We ran vdW-DF3-opt2 on rhombohedral Y3N2 in R-3m and found that its average DOS within approximately ±0.2 eV of the Fermi level is 0.662 states/eV per atom.
We ran GGA-PBEsol on orthorhombic V3Ru in Immm and found that its computed band gap E_g is 0.00 eV.